Computed values

* Cd3SeS2 (Fdd2): r2SCAN+rVV10 shifted to the HSE06 gap index of refraction for a-polarized light (589 nm) 2.62, refractive index for 589 nm light polarised parallel to the b-axis 2.63, real part of the refractive index for E ∥ c at 589 nm 2.62
* Ba2LiGe3 (No. 70): r2SCAN shifted to the HSE06 gap index of refraction for a-polarized light (589 nm) 3.37, refractive index for 589 nm light polarised parallel to the b-axis 3.54, real part of the refractive index for E ∥ c at 589 nm 3.39
* VF3·3H2O (No. 160): r2SCAN+U+rVV10 shifted to the HSE06 gap n_⊥c (λ = 589 nm) 1.51, real part of the refractive index for E ∥ c at 589 nm 1.45
* C13H10ClNO2 (P-1): r2SCAN+rVV10 shifted to the HSE06 gap refractive index at 589 nm for light polarized at 10° to a 1.61, refractive index n for 589 nm light polarised at 10° to the c axis 2.02, RI (λ = 589 nm, close to the ac-plane normal) 2.19
* CuDyCaTe3 (No. 11): r2SCAN+rVV10 shifted to the HSE06 gap refractive index n for 589 nm light polarised at 28° to the c axis 3.13, refractive index at 589 nm for light polarized at 41° to a 3.41, refractive index for 589 nm light polarised parallel to the b-axis 3.47
* Lu2Ge2O7 (P-1): r2SCAN shifted to the HSE06 gap refractive index at 589 nm for light polarized at 34° to b 1.88, refractive index n for 589 nm light polarised at 40° to the c axis 1.89, refractive index at 589 nm for light polarized at 46° to a 1.91
* Tl2FrCl3 (No. 139): r2SCAN+rVV10 shifted to the HSE06 gap n_⊥c (λ = 589 nm) 1.94, real part of the refractive index for E ∥ c at 589 nm 1.96
* AgY6Si2S14 (No. 1): r2SCAN shifted to the HSE06 gap refractive index at 589 nm for light polarized at 57° to b 2.63, refractive index at 589 nm for light polarized at 43° to b 2.76, refractive index n for 589 nm light polarised at 39° to the c axis 2.74
* C4H2CoN2O5S (P21): r2SCAN+rVV10 shifted to the HSE06 gap refractive index for 589 nm light polarised parallel to the b-axis 1.84, refractive index at 589 nm nearly normal to the bc plane 1.85, refractive index n for 589 nm light polarised at 6° to the c axis 2.09
* O3-type NaCrS2 (R-3m): r2SCAN shifted to the HSE06 gap n_⊥c (λ = 589 nm) 2.86, real part of the refractive index for E ∥ c at 589 nm 2.52
* KAcS2O8 (No. 2): r2SCAN shifted to the HSE06 gap refractive index at 589 nm for light polarized at 20° to b 1.65, refractive index at 589 nm for light polarized at 12° to a 1.67, refractive index n for 589 nm light polarised at 26° to the c axis 1.68
* MgCaSrSbP (No. 36): r2SCAN+rVV10 shifted to the HSE06 gap index of refraction for a-polarized light (589 nm) 3.23, refractive index for 589 nm light polarised parallel to the b-axis 3.60, real part of the refractive index for E ∥ c at 589 nm 3.60